DFT results

r2SCAN+D3(BJ) predicts that I_Bi⁰ in tetragonal YBiO2I2 (space group P4mm) (pure-element reservoirs, 24-atom supercell) has a formation energy of 3.92 eV.